[r2SCAN+U] lithium manganese dioxide (Pmmn): crystal density = 4.23 g/cm³, E_compound − E_competing phases = 10 meV atom⁻¹; vs experimental value: density 4.2 g/cm³ (orthorhombic)